CHGNet 0.3.0 (machine-learned potential) run on LiUO3 (R3c) finished: volume per atom = 13.1 Å³/atom